Calculated properties

NbSe2Cl2, sheet, +1% uniaxial strain in its plane, at right angles to a shortest lattice vector by HSE12 -> electron band mass 1.40 mₑ